aluminum nitride (AlN), complex of substitutional Mg on the Al site and substitutional S on the N site, charge +1, spin 1/2, about Cs symmetry, nucleus: N with 3 Al at 1.90 to 1.96 Å and 1 Mg at 2.12 Å, with the most spin by DD-PBE0 on HSE06 geometries => ¹⁴N isotropic hyperfine coupling constant 17.4 MHz, ¹⁴N anisotropic hyperfine constant b (A∥ = a + 2b) 32.9 MHz, quadrupolar coupling constant CQ for nitrogen-14 5.25 MHz, N↑ − N↓ in the atom's Voronoi cell 0.695 electrons